Calculated properties

Formula & System & Theory & Remark & Result \\
\hline
a-In–Ga–Zn–O with cation ratio In:Ga:Zn = 3:2:1 & O atom (bonded to 3 In and 1 Zn; 3.13 Å from the defect) at interstitial H (charge +1; as a hydroxyl; nearest metals Ga at 2.3 Å, Zn at 2.5 Å, Ga at 2.7 Å, In at 2.7 Å and Ga at 3.0 Å) & LAK on r2SCAN geometries & such values missed their lab check; a learned potential made the glass & ¹⁷O quadrupolar coupling constant C_Q 2.12 MHz \\
amorphous oxide of In and Ga in the atomic ratio 1:1 & O atom (bonded to 1 In and 2 Ga at 1.84 to 2.07 Å), quenched, defect-free, sample ID 8 & HSE06 on r2SCAN geometries & such values missed their lab check; a learned potential made the glass & ¹⁷O quadrupolar coupling constant C_Q 6.21 MHz \\
amorphous In-Zn oxide (In:Zn = 1:3) & O atom (bonded to 1 In and 3 Zn; 2.90 Å from the defect) at interstitial H (charge +1; as a hydroxyl; nearest metals Zn at 2.4 Å, Zn at 2.5 Å, Zn at 2.7 Å, In at 2.8 Å and Zn at 3.0 Å) & HSE06 on r2SCAN geometries & such values missed their lab check; a learned potential made the glass & ¹⁷O quadrupolar coupling constant C_Q 2.25 MHz \\
amorphous oxide of In and Ga in the atomic ratio 3:1 & O atom (neighbours In at 2.05 Å (which has 4 O), In at 2.11 Å (6 O), In at 2.13 Å (4 O); 2.97 Å from the defect) at an O vacancy with one H 3.7 Å away (charge -1; as H on metal; the missing O was bonded to 2 In and 1 Ga; the metals nearest to the vacant site are In at 2.0 Å, In at 2.0 Å, In at 3.4 Å, In at 3.4 Å and In at 3.5 Å) & DFT-r2SCAN & such values missed their lab check; a learned potential made the glass; metals trap two of the electrons, and in HSE06 such forms are almost never as stable as charge +1 & ¹⁷O quadrupolar coupling constant C_Q 5.28 MHz; quadrupolar asymmetry 0.34 \\
amorphous oxide of Ga and Zn in the atomic ratio 1:5 & O atom (bonded to 2 Ga and 1 Zn; 3.30 Å from the defect) at interstitial H (charge +1; as a hydroxyl; nearest metals Zn at 2.4 Å, Ga at 2.5 Å, Zn at 2.6 Å, Ga at 2.6 Å and Zn at 2.8 Å) & HSE06 on r2SCAN geometries & such values missed their lab check; a learned potential made the glass & ¹⁷O quadrupolar coupling constant C_Q 5.69 MHz \\
amorphous In-Ga oxide (In:Ga = 1:2) & O atom (bonded to 1 In and 3 Ga; to 1 In and 2 Ga without the defect; 3.81 Å from the defect) at an O vacancy (charge +2; the missing O was bonded to 3 In and 1 Ga; nearest metals Ga at 2.3 Å, In at 2.3 Å, In at 2.4 Å, In at 2.7 Å and Ga at 2.9 Å) & LAK on r2SCAN geometries & such values missed their lab check; a learned potential made the glass; the sign means little, as η is near 1 & ¹⁷O quadrupolar coupling constant C_Q 2.99 MHz \\
amorphous oxide of In and Ga in the atomic ratio 2:1 & O atom (bonded to 1 In and 2 Ga; 2.45 Å from the defect) at an O vacancy holding two H (charge 0; as two H on metals; the missing O was bonded to 2 In and 2 Ga; nearest metals In at 1.9 Å, Ga at 2.1 Å, In at 2.1 Å, Ga at 2.9 Å and Ga at 3.4 Å) & HSE06 on r2SCAN geometries & such values missed their lab check; a learned potential made the glass; includes a lasting rearrangement of the glass & ¹⁷O quadrupolar coupling constant C_Q 5.90 MHz \\
amorphous In-Ga-Zn oxide (In:Ga:Zn = 2:3:1) & O atom (bonded to 1 In, 2 Ga and 1 Zn; 2.79 Å from the defect) at an O vacancy with one H 4.2 Å away (charge -1; as H on metal; the missing O was bonded to 2 In and 2 Ga; the metals nearest to the vacant site are In at 1.6 Å, Zn at 1.8 Å, Ga at 1.9 Å, Ga at 3.1 Å and Ga at 3.6 Å) & DFT-r2SCAN & such values missed their lab check; a learned potential made the glass; it may ionize in a larger cell; metals trap two of the electrons, and in HSE06 such forms are almost never as stable as charge +1 & ¹⁷O quadrupolar coupling constant C_Q -3.21 MHz; quadrupolar asymmetry 0.24 \\